Simulation summary

melt-quenched amorphous Se62As18Ge14Ga6
functional: r2SCAN+rVV10
remark: a learned potential made the glass; this method failed its lab check; its conductivities tend to be low
kAF (T = 300 K): 0.158 W m⁻¹ K⁻¹
heat diffusivity at 300 K: 0.118 mm²/s

melt-quenched amorphous Zr0.53Ba0.47O0.93N0.4
functional: r2SCAN+rVV10
remark: a learned potential made the glass; this method failed its lab check; its conductivities tend to be low
kAF (T = 300 K): 0.590 W m⁻¹ K⁻¹
heat diffusivity at 300 K: 0.310 mm²/s

melt-quenched amorphous SnO2-SiO2-Ga2O3 (molar ratio 58.9:30:11.1)
functional: r2SCAN+rVV10
remark: a learned potential made the glass; this method failed its lab check; its conductivities tend to be low
kAF (T = 300 K): 0.678 W m⁻¹ K⁻¹
heat diffusivity at 300 K: 0.298 mm²/s

a-Hf24.3Zr13.1O38.2N24.4
functional: r2SCAN+rVV10
remark: a learned potential made the glass; this method failed its lab check; its conductivities tend to be low
kAF (T = 300 K): 0.845 W m⁻¹ K⁻¹
heat diffusivity at 300 K: 0.347 mm²/s

melt-quenched amorphous In2O3-HfO2-Ga2O3 (molar ratio 62.5:33.3:4.2)
functional: r2SCAN+rVV10
remark: a learned potential made the glass; this method failed its lab check; its conductivities tend to be low
kAF (T = 300 K): 0.812 W m⁻¹ K⁻¹
heat diffusivity at 300 K: 0.324 mm²/s

melt-quenched amorphous H35Si30N25O10 (2.206 g/cm3)
functional: r2SCAN+rVV10
remark: a learned potential made the glass; this method failed its lab check; its conductivities tend to be low
kAF (T = 300 K): 0.712 W m⁻¹ K⁻¹
heat diffusivity at 300 K: 0.378 mm²/s

melt-quenched amorphous ZrO2-Y2O3 (molar ratio 81.7:18.3)
functional: r2SCAN+rVV10
remark: a learned potential made the glass; this method failed its lab check; its conductivities tend to be low
kAF (T = 300 K): 1.01 W m⁻¹ K⁻¹
heat diffusivity at 300 K: 0.411 mm²/s

melt-quenched amorphous ZrO2-Y2O3 (molar ratio 89.5:10.5)
functional: r2SCAN+rVV10
remark: a learned potential made the glass; this method failed its lab check; its conductivities tend to be low
kAF (T = 300 K): 1.02 W m⁻¹ K⁻¹
heat diffusivity at 300 K: 0.409 mm²/s

melt-quenched amorphous Te61Sb32Si7
functional: r2SCAN+rVV10
remark: a learned potential made the glass; this method failed its lab check; its conductivities tend to be low
kAF (T = 300 K): 0.147 W m⁻¹ K⁻¹
heat diffusivity at 300 K: 0.129 mm²/s

melt-quenched amorphous Se49Ga26Ge25
functional: r2SCAN+rVV10
remark: a learned potential made the glass; this method failed its lab check; its conductivities tend to be low
kAF (T = 300 K): 0.242 W m⁻¹ K⁻¹
heat diffusivity at 300 K: 0.158 mm²/s

melt-quenched amorphous In2O3-SnO2-MgO (molar ratio 21.2:42.4:36.4)
functional: r2SCAN+rVV10
remark: a learned potential made the glass; this method failed its lab check; its conductivities tend to be low
kAF (T = 300 K): 0.820 W m⁻¹ K⁻¹
heat diffusivity at 300 K: 0.325 mm²/s

amorphous La53Si26Al21 oxide
functional: r2SCAN+rVV10
remark: a learned potential made the glass; this method failed its lab check; its conductivities tend to be low
kAF (T = 300 K): 0.679 W m⁻¹ K⁻¹
heat diffusivity at 300 K: 0.326 mm²/s

melt-quenched amorphous Se72Ge15In13
functional: r2SCAN+rVV10
remark: a learned potential made the glass; this method failed its lab check; its conductivities tend to be low
kAF (T = 300 K): 0.144 W m⁻¹ K⁻¹
heat diffusivity at 300 K: 0.109 mm²/s

melt-quenched amorphous Se60Ge25Ga15
functional: r2SCAN+rVV10
remark: a learned potential made the glass; this method failed its lab check; its conductivities tend to be low
kAF (T = 300 K): 0.191 W m⁻¹ K⁻¹
heat diffusivity at 300 K: 0.134 mm²/s

melt-quenched amorphous Se56Ge22Sb22
functional: r2SCAN+rVV10
remark: a learned potential made the glass; this method failed its lab check; its conductivities tend to be low
kAF (T = 300 K): 0.161 W m⁻¹ K⁻¹
heat diffusivity at 300 K: 0.121 mm²/s

amorphous Si48Al32Y20 oxide
functional: r2SCAN+rVV10
remark: a learned potential made the glass; this method failed its lab check; its conductivities tend to be low
kAF (T = 300 K): 0.844 W m⁻¹ K⁻¹
heat diffusivity at 300 K: 0.416 mm²/s

melt-quenched amorphous Se52As39Ge9
functional: r2SCAN+rVV10
remark: a learned potential made the glass; this method failed its lab check; its conductivities tend to be low
kAF (T = 300 K): 0.148 W m⁻¹ K⁻¹
heat diffusivity at 300 K: 0.109 mm²/s

melt-quenched amorphous Te45Ge40Se15
functional: r2SCAN+rVV10
remark: a learned potential made the glass; this method failed its lab check; its conductivities tend to be low
kAF (T = 300 K): 0.148 W m⁻¹ K⁻¹
heat diffusivity at 300 K: 0.116 mm²/s

amorphous Hf74Si26 oxide
functional: r2SCAN+rVV10
remark: a learned potential made the glass; this method failed its lab check; its conductivities tend to be low
kAF (T = 300 K): 0.678 W m⁻¹ K⁻¹
heat diffusivity at 300 K: 0.293 mm²/s

melt-quenched amorphous Se62S30Ga8
functional: r2SCAN+rVV10
remark: a learned potential made the glass; this method failed its lab check; its conductivities tend to be low
kAF (T = 300 K): 0.139 W m⁻¹ K⁻¹
heat diffusivity at 300 K: 0.104 mm²/s

melt-quenched amorphous In2O3-MgO (molar ratio 81.8:18.2)
functional: r2SCAN+rVV10
remark: a learned potential made the glass; this method failed its lab check; its conductivities tend to be low
kAF (T = 300 K): 0.777 W m⁻¹ K⁻¹
heat diffusivity at 300 K: 0.314 mm²/s

melt-quenched amorphous Ge43Se40As17
functional: r2SCAN+rVV10
remark: a learned potential made the glass; this method failed its lab check; its conductivities tend to be low
kAF (T = 300 K): 0.194 W m⁻¹ K⁻¹
heat diffusivity at 300 K: 0.132 mm²/s

melt-quenched amorphous As31Se29Te23Ge17
functional: r2SCAN+rVV10
remark: a learned potential made the glass; this method failed its lab check; its conductivities tend to be low
kAF (T = 300 K): 0.134 W m⁻¹ K⁻¹
heat diffusivity at 300 K: 0.104 mm²/s

amorphous Nb78Ga15Si7 oxide
functional: r2SCAN+rVV10
remark: a learned potential made the glass; this method failed its lab check; its conductivities tend to be low
kAF (T = 300 K): 0.741 W m⁻¹ K⁻¹
heat diffusivity at 300 K: 0.355 mm²/s